Calculated properties

Task: estimate the DFT-LDA result for Mo3Ru2Ni(11-20) surface [P-6m2] (4.1 Å film) (remark: doubtful).
Answer: density of states within about 0.2 eV of the Fermi energy 1.204 states/eV per atom

Q: What does hybrid DFT (HSE06) give for a (100) film of Mg2Ir3Zn6 (about 9 Å thick (on the ordered crystal's own axes))?
A: The density of states within about 0.2 eV of the Fermi energy is 0.366 states/eV per atom.

Task: estimate the DFT (PBEsol) result for a slab cut parallel to the (100) plane of Ni3Ge (about 9 Å thick, with Cu for the outermost Ni) (remark: doubtful).
Answer: density of states within about 0.2 eV of the Fermi energy 0.699 states/eV per atom

Task: estimate the DFT (r2SCAN) result for RuIrPd(11-20) surface [P3m1] (6.8 Å film).
Answer: density of states within about 0.2 eV of the Fermi energy 1.270 states/eV per atom

Q: What does DFT (PBEsol) give for Au2Al(110) surface [Cmc2_1] (9.6 Å film)?
A: The density of states within about 0.2 eV of the Fermi energy is 0.263 states/eV per atom.

Q: What does HISS+SOC give for a slab cut parallel to the (100) plane of CoGe2 (cobalt digermanide) (about 7 Å thick, with Ni for the outermost Co)?
A: The density of states within about 0.2 eV of the Fermi energy is 0.335 states/eV per atom.

Q: What does hybrid DFT (HSE06) give for ScTiSi(001) surface [P4/nmm] (7.2 Å film)?
A: The density of states within about 0.2 eV of the Fermi energy is 0.368 states/eV per atom.

Q: What does WC give for Ta2W3Si10(100) surface [C2/m] (12.5 Å film)?
A: The density of states within about 0.2 eV of the Fermi energy is 0.388 states/eV per atom.

Task: estimate the hybrid DFT (HSE06) result for ScPdAg(010) surface [Cmcm] (13.7 Å film).
Answer: density of states within about 0.2 eV of the Fermi energy 0.552 states/eV per atom

Q: What does hybrid DFT (HSE06) give for RhPdAs(100) surface [P4/nmm] (9.6 Å film)?
A: The density of states within about 0.2 eV of the Fermi energy is 0.312 states/eV per atom.

Q: What does BLYP give for Y2Zn2Al [P4/mbm]?
A: The density of states within about 0.2 eV of the Fermi energy is 0.904 states/eV per atom.

Task: estimate the hybrid DFT (HSE06) result for CuAl4(10-11) surface [R-3m] (4.9 Å film) (remark: doubtful).
Answer: density of states within about 0.2 eV of the Fermi energy 0.248 states/eV per atom